DFT results

| compound | space group | case | theory | remark | result |
|---|---|---|---|---|---|
| AsPO$_4$ | No. 62 | electrons | HSE06 + SOC | - | (PF/τ)_max (300 K) 17 ×10¹⁰ W/(m K² s); (PF/τ)_max (600 K) 36 ×10¹⁰ W/(m K² s); (PF/τ)_max (900 K) 48 ×10¹⁰ W/(m K² s) |
| Ag2CuAsS4 | I-4 | holes | HSE06 + SOC | - | (PF/τ)_max (300 K) 21 ×10¹⁰ W/(m K² s); (PF/τ)_max (600 K) 52 ×10¹⁰ W/(m K² s); (PF/τ)_max (900 K) 70 ×10¹⁰ W/(m K² s) |
| TlCu3Se2 | C2/m | electrons | HSE06 + SOC | - | (PF/τ)_max (300 K) 10 ×10¹⁰ W/(m K² s); (PF/τ)_max (600 K) 31 ×10¹⁰ W/(m K² s); (PF/τ)_max (900 K) 51 ×10¹⁰ W/(m K² s) |
| YCuSeS | No. 156 | holes | r2SCAN + SOC | - | (PF/τ)_max (300 K) 9.6 ×10¹⁰ W/(m K² s); (PF/τ)_max (600 K) 32 ×10¹⁰ W/(m K² s); (PF/τ)_max (900 K) 58 ×10¹⁰ W/(m K² s) |
| ZrSnF$_6$ | No. 225 | electrons | r2SCAN + SOC | - | (PF/τ)_max (300 K) 16 ×10¹⁰ W/(m K² s); (PF/τ)_max (600 K) 26 ×10¹⁰ W/(m K² s); (PF/τ)_max (900 K) 26 ×10¹⁰ W/(m K² s) |
| HgGeS | Pmmn | holes | r2SCAN + SOC | The undoped crystal's own electrons and holes change the coefficient by 10 μV/K or more up to 10²⁰ per cm³ at 300 K, up to 10²⁰ at 600 K and up to 10²⁰ at 900 K, and the second set's often at heavier doping and lower temperature too. Those values, of which some even have their sign reversed, hang on the overlap, and on giving electrons and holes the same relaxation time. r2SCAN can close a real gap. HSE06 gives these bands no gap | (PF/τ)_max (300 K) 4.0 ×10¹⁰ W/(m K² s); (PF/τ)_max (600 K) 12 ×10¹⁰ W/(m K² s); (PF/τ)_max (900 K) 18 ×10¹⁰ W/(m K² s) |
| Nd3InC | Pm-3m | electrons | r2SCAN + SOC | The undoped crystal's own electrons and holes change the coefficient by 10 μV/K or more up to 10²¹ per cm³ at 300 K, up to 10²¹ at 600 K and up to 10²¹ at 900 K, and the second set's often at heavier doping and lower temperature too. Those values, of which some even have their sign reversed, hang on the overlap, and on giving electrons and holes the same relaxation time. r2SCAN can close a real gap. In the DFT code and without spin-orbit coupling, HSE06 gives these bands no gap | (PF/τ)_max (300 K) 4.5 ×10¹⁰ W/(m K² s); (PF/τ)_max (600 K) 7.2 ×10¹⁰ W/(m K² s); (PF/τ)_max (900 K) 4.0 ×10¹⁰ W/(m K² s) |
| cubic antiperovskite Ba$_3$SnO | - | electrons | r2SCAN + SOC | The undoped crystal's own electrons and holes change the coefficient by 10 μV/K or more up to 10¹⁹ per cm³ at 300 K, up to 10²⁰ at 600 K and up to 10²⁰ at 900 K, and the second set's often at heavier doping and lower temperature too. Those values, of which some even have their sign reversed, hang on the overlap, and on giving electrons and holes the same relaxation time. r2SCAN can close a real gap. HSE06 gives these bands a gap of 0.04 eV | (PF/τ)_max (300 K) 6.0 ×10¹⁰ W/(m K² s); (PF/τ)_max (600 K) 23 ×10¹⁰ W/(m K² s); (PF/τ)_max (900 K) 45 ×10¹⁰ W/(m K² s) |
| Zn$_2$(BO$_3$)(OH) | No. 4 | electrons | r2SCAN + SOC | - | (PF/τ)_max (300 K) 2.8 ×10¹⁰ W/(m K² s); (PF/τ)_max (600 K) 8.0 ×10¹⁰ W/(m K² s); (PF/τ)_max (900 K) 14 ×10¹⁰ W/(m K² s) |
| ordered HfSe$_{1.5}$S$_{0.5}$ | No. 164 | electrons | r2SCAN + SOC | The undoped crystal's own electrons and holes change the coefficient by 10 μV/K or more up to 10¹⁸ per cm³ at 600 K and up to 10¹⁹ at 900 K, and the second set's often at heavier doping and lower temperature too. Those values hang on the gap, and on giving electrons and holes the same relaxation time. r2SCAN usually makes a gap too narrow. HSE06 gives these bands a gap of 1.05 eV | peak relaxation-time-normalized power factor at 300 K with S at least 100 μV K⁻¹ in absolute value 11 ×10¹⁰ W/(m K² s) |
| SrZr4(PO4)6 | R-3 | holes | HSE06 + SOC | The holes are so heavy that they may hop rather than move in bands, which the calculation assumes | (PF/τ)_max (300 K) 3.8 ×10¹⁰ W/(m K² s); (PF/τ)_max (600 K) 3.5 ×10¹⁰ W/(m K² s); (PF/τ)_max (900 K) 3.6 ×10¹⁰ W/(m K² s) |
| MoP2O8 | P21212 | electrons | r2SCAN + SOC | The electrons are so heavy that they may hop rather than move in bands, which the calculation assumes | (PF/τ)_max (300 K) 9.4 ×10¹⁰ W/(m K² s); (PF/τ)_max (600 K) 8.9 ×10¹⁰ W/(m K² s); (PF/τ)_max (900 K) 7.5 ×10¹⁰ W/(m K² s) |
| PbFCl-type calcium hydride chloride | No. 129 | electrons | HSE06 + SOC | - | (PF/τ)_max (300 K) 3.5 ×10¹⁰ W/(m K² s); (PF/τ)_max (600 K) 10 ×10¹⁰ W/(m K² s); (PF/τ)_max (900 K) 23 ×10¹⁰ W/(m K² s) |
| orthorhombic lanthanum dititanate | No. 36 | electrons | r2SCAN + SOC | - | peak relaxation-time-normalized power factor at 300 K with S at least 100 μV K⁻¹ in absolute value 7.0 ×10¹⁰ W/(m K² s) |
| Ba$_2$MgC$_6$O$_6$N$_6$ | No. 148 | electrons | r2SCAN + SOC | - | (PF/τ)_max (300 K) 12 ×10¹⁰ W/(m K² s); (PF/τ)_max (600 K) 17 ×10¹⁰ W/(m K² s); (PF/τ)_max (900 K) 18 ×10¹⁰ W/(m K² s) |
| ZnGa4As4S | R3m | electrons | HSE06 + SOC | - | (PF/τ)_max (300 K) 7.4 ×10¹⁰ W/(m K² s); (PF/τ)_max (600 K) 28 ×10¹⁰ W/(m K² s); (PF/τ)_max (900 K) 60 ×10¹⁰ W/(m K² s) |
| zirconium monochloride (ZrCl) | No. 166 | holes | HSE06 + SOC | - | (PF/τ)_max (300 K) 1.6 ×10¹⁰ W/(m K² s); (PF/τ)_max (600 K) 3.2 ×10¹⁰ W/(m K² s); (PF/τ)_max (900 K) 4.4 ×10¹⁰ W/(m K² s) |
| La(CN$_2$)F | No. 63 | electrons | HSE06 + SOC | - | (PF/τ)_max (300 K) 3.6 ×10¹⁰ W/(m K² s); (PF/τ)_max (600 K) 10 ×10¹⁰ W/(m K² s); (PF/τ)_max (900 K) 18 ×10¹⁰ W/(m K² s) |
| Bi$_2$CuScS$_5$ | No. 36 | electrons | HSE06 + SOC | - | peak relaxation-time-normalized power factor at 300 K with S at least 100 μV K⁻¹ in absolute value 8.1 ×10¹⁰ W/(m K² s) |
| CuInSeS | No. 24 | electrons | r2SCAN + SOC | The undoped crystal's own electrons and holes change the coefficient by 10 μV/K or more up to 10¹⁸ per cm³ at 600 K and up to 10¹⁹ at 900 K, and the second set's often at heavier doping and lower temperature too. Those values hang on the gap, and on giving electrons and holes the same relaxation time. r2SCAN usually makes a gap too narrow. HSE06 gives these bands a gap of 0.97 eV | peak relaxation-time-normalized power factor at 600 K with S at least 100 μV K⁻¹ in absolute value 2.4 ×10¹⁰ W/(m K² s); peak relaxation-time-normalized power factor at 900 K with S at least 100 μV K⁻¹ in absolute value 4.7 ×10¹⁰ W/(m K² s) |
| Zr$_2$Pd$_2$AlSb | No. 122 | holes | HSE06 + SOC | - | (PF/τ)_max (300 K) 23 ×10¹⁰ W/(m K² s); (PF/τ)_max (600 K) 43 ×10¹⁰ W/(m K² s); (PF/τ)_max (900 K) 51 ×10¹⁰ W/(m K² s) |
| Ba$_2$Te$_3$ | No. 2 | electrons | r2SCAN + SOC | The undoped crystal's own electrons and holes change the coefficient by 10 μV/K or more up to 10¹⁸ per cm³ at 900 K, and the second set's often at heavier doping and lower temperature too. Those values hang on the gap, and on giving electrons and holes the same relaxation time. r2SCAN usually makes a gap too narrow. HSE06 gives these bands a gap of 1.41 eV | (PF/τ)_max (300 K) 17 ×10¹⁰ W/(m K² s); (PF/τ)_max (600 K) 48 ×10¹⁰ W/(m K² s); (PF/τ)_max (900 K) 83 ×10¹⁰ W/(m K² s) |
| BaAsS$_3$ | No. 14 | holes | HSE06 + SOC | - | (PF/τ)_max (300 K) 16 ×10¹⁰ W/(m K² s); (PF/τ)_max (600 K) 20 ×10¹⁰ W/(m K² s); (PF/τ)_max (900 K) 19 ×10¹⁰ W/(m K² s) |
| Sc2GeTe4 | C2/m | holes | r2SCAN + SOC | The undoped crystal's own electrons and holes change the coefficient by 10 μV/K or more up to 10¹⁹ per cm³ at 600 K and up to 10²⁰ at 900 K, and the second set's often at heavier doping and lower temperature too. Those values, of which some even have their sign reversed, hang on the gap, and on giving electrons and holes the same relaxation time. r2SCAN usually makes a gap too narrow. HSE06 gives these bands a gap of 0.66 eV | (PF/τ)_max (300 K) 7.2 ×10¹⁰ W/(m K² s); (PF/τ)_max (600 K) 23 ×10¹⁰ W/(m K² s); (PF/τ)_max (900 K) 40 ×10¹⁰ W/(m K² s) |